DFT results

B2Al2P3Sb (Cm) | r2SCANh | volume per atom: 17 A^3/atom